DFT results

Formula  Space group  Method  Formation enthalpy [eV/atom]  experiment
cubic LiHfPdTl  F4̄3m  r2SCAN+rVV10  -0.39  -
rhombohedral PbZn₂SnO₆  R3  r2SCAN+rVV10  -1.52  -
tetragonal Ba₂Gd₅H₁₂  I4/mmm  r²SCAN  -0.65  -
Ba2TiPoO6  Pmmn  HSE  -2.47  -
monoclinic Li₅Fe₃Al₂O₁₀  Pm  r2SCAN+U  -2.35  -
tetragonal ScNiIrGa₄  P4/mmm  r²SCAN  -0.63  -
triclinic NaFeF₃  P1̄  r2SCAN+U  -2.71  -
hexagonal LiHg₃  P6₃/mmc  r²SCAN  -0.20  formation enthalpy -26.8 kcal/mol
CaCO3  P212121  HSE  -2.34  CaCO3 (limestone (calcite), R-3c): formation enthalpy -1206.9 kJ/mol, or -2.5017 eV/atom (298.15 K)
RbCuSe  P63/mmc  GGA-PBE  -0.65  -
trigonal CaAlSiH  P3m1  GGA-PBE  -0.40  -
hexagonal Ti₂HgC  P6₃/mmc  r²SCAN  -0.68  -
cubic MgCu₂Al  Fm3̄m  GGA-PBE  -0.18  -
rhombohedral LiScTe₂  R3̄m  r2SCAN+rVV10  -1.38  -
tetragonal CaThF₄  P4/mmm  r²SCAN  -3.76  -
rhombohedral RbRhO₂  R3̄m  GGA-PBE  -0.95  -